Calculated properties

With vdW-DF2, we obtain for the (010) surface of NaLiY2Se4 (C2/m) (10.1 Å film) an electron affinity of 3.22 eV. With PBE+D3(BJ), we obtain for a two-dimensional structure of PbGeAs₂ (#8) (N = 2 layers) an electron affinity of 4.51 eV. Calculations on a two-dimensional structure of GeC with PBE yield an electron affinity of 2.76 eV. Calculations on a two-dimensional structure of ordered PtSe₀.₂₅S₀.₇₅Te with r2SCAN (remark: doubtful) yield an electron affinity of 5.27 eV. Calculations on the (11-20) surface of NaSbTe₂ (#156) (15.6 Å thick) with HSE06@PBE (remark: doubtful: the cells may differ in a second way, such as a distortion that only some of them made, so their differences needn't come from the stated change) yield an electron affinity of 3.99 eV. Calculations on the (110) surface of Si₂N₂O (#36) (14.0 Å thick) with PBE+D3(BJ) yield an electron affinity of 2.68 eV. Calculations on a sheet of SnSb2S2Te2 (R3m) (1 layer) with HSE06 (remark: doubtful) yield an electron affinity of 4.09 eV. With PBE, we obtain for the (11-20) surface of GaAl₂Sb₃ (#156) (4.4 Å thick) an electron affinity of 3.73 eV.